Simulation summary

Pca2_1 Hf₀.₅Zr₀.₅O₂ (001) slab in vacuum (6 cation layers), c-axis polar, Hf and Zr planes alternating, (1×2) cell, 2 OH⁻ adsorbed at the positive polar face and 2 H⁺ at the negative polar face, 2 Lu substituted for Hf and 1 O vacancy in each 53 Å² cell, dopants in the first cation layer of the positive polar face by LDA on r²SCAN+rVV10 geometries (remark: not checked against measurements; includes a lasting rearrangement of the host) => Lu doping energy relative to bixbyite Lu₂O₃ as reactant and monoclinic HfO₂ as product -0.078 eV per Lu
freestanding anatase-phase (I41/amd) TiO₂ nanosheet with (101) faces and 6 cation layers, Lu-doped on Ti sites in a 2×1 cell, 2 Lu and 1 O vacancy per 39 Å² cell, bare, dopants in the outermost cation layer by r²SCAN+rVV10 (remark: not checked against measurements) => solution energy (taking up bixbyite Lu2O3 and giving off rutile TiO2) 0.863 eV per Lu, ΔE_vac(doped) − ΔE_vac(undoped) with ΔE_vac taken as dopant-side face minus far face -1.04 eV